optB88-vdW//rev-vdW-DF2 gives Al(CH3)* → Al* + CH3* (Ni2Al3(10-11), Al-terminated) (remark: the same calculation in rev-vdW-DF2 missed its lab check; the barrier may be too low, as DFT didn't follow the whole path) a transition-state energy relative to the adsorbed reactant of 0.76 eV. RPBE//rev-vdW-DF2 gives the reaction Ti(CH3)2Cp2* → Ti(CH3)2(Cp)* + (Cp)* on Si-terminated C54-TiSi2(111) precovered with 13.2 H per nm² (slab area 1.82 × 10⁻¹⁴ cm² per cell) (remark: the surface itself rearranges; the layer rearranges into a lower form than its reference; the layer has a lower arrangement that the search missed; counts from the reactant's rearranged layer; the top may be too high, as its layer is in a higher form than the reactant's; the search may have missed a lower arrangement of the layer; may include a further rebuilding of the surface; a lower path may have been missed; the reactant is unbound in this method, so this means little) a transition-state energy relative to the adsorbed reactant of 2.22 eV. RPBE//rev-vdW-DF2 gives the reaction MoCp(CO)2(NO)* → Mo(cyclo[CCHCHCHCH])(CO)2(NO)* + H* on Mo(321) precovered with 10.8 H per nm² (1.67 nm² cell) (remark: an adsorbed state may be short-lived) a transition-state energy relative to the adsorbed reactant of 1.75 eV. optB88-vdW//rev-vdW-DF2 predicts that the reaction Ru(CO)4* → Ru(CO)3* + CO* on Al-terminated RuAl(100) precovered with 14.9 Al per nm² (1.07 nm² cell) (remark: the same calculation in rev-vdW-DF2 missed its lab check on clean surfaces' barriers; the layer is metastable) has a transition-state energy relative to the adsorbed reactant of 0.05 eV and a transition-state energy referenced to the vapor-phase reactant of -3.18 eV. rev-vdW-DF2 predicts that the surface reaction SiI2OCH3* → SiIOCH3* + I* over ZrSi2(021), Si-terminated, axes c < a < b (remark: this method missed its lab check) has a transition-state energy relative to the adsorbed reactant of 0.18 eV. rev-vdW-DF2 gives the surface reaction CoI(ads) → Co(ads) + I(ads) on Co(0001) (remark: this method missed its lab check) a transition-state energy relative to the adsorbed reactant of 0.07 eV. rev-vdW-DF2 gives the reaction Cu(dmap)2* → Cu(dmap)* + dmap* on Al/Cu-terminated η2-CuAl(001) (axes b < c < a) (dmap: 1-dimethylamino-2-propoxide) (remark: this method missed its lab check; the saddle has no imaginary mode on a rigid slab; it probably has a faster way to split) a transition-state energy relative to the adsorbed reactant of 0.60 eV and a transition-state energy referenced to the vapor-phase reactant of -4.40 eV. optB88-vdW//rev-vdW-DF2 predicts that the reaction Zr(MeCp)2* → Zr(cyclo[C(CH3)CHCCHCH])(MeCp)* + H* on Al-terminated D023-ZrAl3(110) (remark: the same calculation in rev-vdW-DF2 missed its lab check; the barrier may be too low, as DFT didn't follow the whole path) has a transition-state energy relative to the adsorbed reactant of 0.76 eV. rev-vdW-DF2 gives the reaction AlH3(N(CH3)3)* → AlH2(N(CH3)3)* + H* on Al/Ni-terminated NiAl(110) precovered with 1.2 iPr-dad per nm² (1.64 nm² cell, iPr-dad: 1,4-diisopropyl-1,4-diazabutadiene) (remark: this method missed its lab check on clean surfaces' barriers) a transition-state energy relative to the adsorbed reactant of 0.07 eV and a transition-state energy referenced to the vapor-phase reactant of -1.71 eV. optB88-vdW//rev-vdW-DF2 gives SiH2I2* → SiHI2* + H* on O-precovered, Si-terminated tetragonal WSi2(112) (12.9 O/nm²) (slab area 1.24 × 10⁻¹⁴ cm² per cell) (remark: the same calculation in rev-vdW-DF2 missed its lab check on clean surfaces' barriers; the surface itself rearranges; it may split as it lands; may include a further rebuilding of the surface) a transition-state energy relative to the adsorbed reactant of 1.35 eV. r2SCAN+rVV10//rev-vdW-DF2 gives the TaN(10-11) surface reaction Ta(CH3O)5(NH3)* → Ta(CH3O)5(NH2)* + H* (ε phase, N-terminated slab) (remark: the same calculation in rev-vdW-DF2 missed its lab check; the barrier may be too low, as DFT didn't follow the whole path) a transition-state energy relative to the adsorbed reactant of 1.18 eV. optB88-vdW//rev-vdW-DF2 predicts that the reaction SiH2Cl2* → SiH2Cl* + Cl* on Si-terminated MnP-type RhSi(011) (axes b < a < c) precovered with 12.6 Si per nm² (1.58 nm² cell) (remark: the same calculation in rev-vdW-DF2 missed its lab check on clean surfaces' barriers; the search may have missed a lower arrangement of the layer) has a transition-state energy relative to the adsorbed reactant of 0.55 eV and a transition-state energy referenced to the vapor-phase reactant of 0.04 eV. optB88-vdW//rev-vdW-DF2 predicts that the reaction Cu(Me-amd)* → Cu* + Me-amd* on Al-terminated θ-CuAl2(001) precovered with 6.2 C2H5 per nm² (1.46 nm² cell, Me-amd: N,N'-dimethylacetamidinate) (remark: the same calculation in rev-vdW-DF2 missed its lab check on clean surfaces' barriers; the surface itself rearranges; the layer rearranges into a higher form than its reference, and a lower one may exist; the layer has a lower arrangement that the search missed; the barrier may be far too high, as the path may not begin at the reactant's lowest pose; the saddle has no imaginary mode on a rigid slab) has a transition-state energy relative to the adsorbed reactant of 0.39 eV. optB88-vdW//rev-vdW-DF2 gives the elementary step CH3O* → HCHO* + H* at the Si/Ti-terminated (0001) surface of Ti5Si3 (remark: the same calculation in rev-vdW-DF2 missed its lab check; the program warned about an electronic state) a transition-state energy relative to the adsorbed reactant of 0.98 eV. r2SCAN+rVV10//rev-vdW-DF2 predicts that HCOOH* → COOH* + H* on Rh(111) at a MeCp precoverage of 1.9 nm⁻² (slab area 1.57 × 10⁻¹⁴ cm² per cell) (remark: the same calculation in rev-vdW-DF2 missed its lab check on clean surfaces' barriers; the slab's lower magnetic state isn't used) has a transition-state energy relative to the adsorbed reactant of 0.32 eV and a reverse activation energy relative to the separately adsorbed products of 1.26 eV. RPBE//rev-vdW-DF2 gives the reaction PtO(cod)* → PtO* + cod* on Pt(111) (cod: 1,5-cyclooctadiene) (remark: a much lower path may exist; DFT didn't follow the whole path) a transition-state energy relative to the adsorbed reactant of 2.47 eV. rev-vdW-DF2 gives RuOF4* → RuOF3* + F* on Ru(0001) already carrying 11.8 × 10¹⁴ H adatoms/cm² (slab area 1.02 × 10⁻¹⁴ cm² per cell) (remark: this method missed its lab check on clean surfaces' barriers) a transition-state energy relative to the adsorbed reactant of 0.09 eV, a transition-state energy referenced to the vapor-phase reactant of -2.97 eV and a change in transition-state energy from the clean surface, with both energies relative to the gas of 1.40 eV. rev-vdW-DF2 predicts that the reaction Ir(CH2CHCH2)3* → Ir(CH2CHCH2)2(CH2CCH2)* + H* on Ir(211) precovered with 7.7 O per nm² (1.82 nm² cell) (remark: this method missed its lab check on clean surfaces' barriers) has a transition-state energy relative to the adsorbed reactant of 1.18 eV and a transition-state energy referenced to the vapor-phase reactant of -0.97 eV. optB88-vdW//rev-vdW-DF2 gives the reaction cyclo[C(CH3)CH2CH2CH2CH]* → cyclo[C(CH3)CH2CH2CHCH]* + H* on Hf/N-terminated HfN(100) (remark: the same calculation in rev-vdW-DF2 missed its lab check) a transition-state energy relative to the adsorbed reactant of 0.82 eV and a transition-state energy referenced to the vapor-phase reactant of -0.42 eV. RPBE//rev-vdW-DF2 predicts that Ni(CH2CHCH2)2* → Ni(CH2CHCH2)(CH2CHCH)* + H* over Si-terminated NiSi2(111) in the presence of 5.2 CH3 per nm² (slab area 1.15 × 10⁻¹⁴ cm² per cell) (remark: the reactant is unbound in this method, so this means little) has a transition-state energy relative to the adsorbed reactant of 1.50 eV. rev-vdW-DF2 gives bromine transfer from adsorbed SiBr2I2 to the Si-terminated HfSi(210) surface (b < c < a setting) to form adsorbed SiBrI2 (remark: this method missed its lab check; an adsorbate has partly split; it probably has a faster way to split) a transition-state energy relative to the adsorbed reactant of 0.16 eV. rev-vdW-DF2 gives the reaction Nb(Cp)* → Nb(cyclo[CCHCHCHCH])* + H* on Si-terminated NbSi2(10-12) precovered with 15.6 Si per nm² (1.53 nm² cell) (remark: this method missed its lab check on clean surfaces' barriers; the surface itself rearranges; the layer rearranges into a lower form than its reference; an adsorbed state may be short-lived; the layer has a lower arrangement that the search missed; the saddle has no imaginary mode on a rigid slab; counts from the reactant's rearranged layer; the layer is metastable; the barrier may be too low, as DFT didn't follow the whole path; the saddle is mainly another motion than the bond's breaking) a transition-state energy relative to the adsorbed reactant of 1.54 eV. rev-vdW-DF2 gives the decomposition of Ni(CH2CHCH2)2* to Ni(CH2CHCH2)* + CH2CHCH2* on Cl-covered Ni/Si-terminated NiSi(111) at 5.2 Cl/nm² (slab area 1.16 × 10⁻¹⁴ cm² per cell) (remark: this method missed its lab check on clean surfaces' barriers; the layer rearranges into a higher form than its reference, and a lower one may exist; the search may have missed a lower arrangement of the layer) a transition-state energy relative to the adsorbed reactant of 0.15 eV and a transition-state energy referenced to the vapor-phase reactant of -1.53 eV. r2SCAN+rVV10//rev-vdW-DF2 gives AlI3* decomposition to AlI2* + I* over Al/Ir-terminated IrAl(110) with 15.6 atoms/nm² of predeposited iridium (slab area 1.02 × 10⁻¹⁴ cm² per cell) (remark: the same calculation in rev-vdW-DF2 missed its lab check on clean surfaces' barriers; a bond is so stretched that an adsorbate may be little more than its pieces; an adsorbed state may be short-lived; it may split as it lands) a transition-state energy relative to the adsorbed reactant of 0.34 eV.